With SevenNet-l3i5 (machine-learned potential), we obtain for Li3Ta2NbO9 (lithium tantalum niobium oxide) (P-3m1) a formation enthalpy of -2.5 eV/atom.

With PET-OMat-S (machine-learned potential), we obtain for Ni2InBi (Pmn21) (+2.4% uniaxial strain along [010]) an energy relative to the unstrained structure of 1.591 meV/atom and a σ_uniaxial (tensile > 0) of 1.102 GPa.

Calculations on HfZr2SiO8 (Amm2) with MACE-MPA-0 (machine-learned potential) yield a lowest q = 0 optical phonon frequency ν_opt (minus sign if imaginary) of -60.43 cm⁻¹.

Experimentally, unstrained InGaO3 (β-Ga2O3 type, C2/m) has a band gap of 3.3 eV (approximate). With HSE06@PBE, we obtain for InGaO3 (indium gallium oxide) (R32) (+3% [0001]/[1-100] shear strain) (remark: doubtful: the step to a band edge, which was taken from another method's bands, may not hold here) a calculated band-gap energy of 2.9 eV.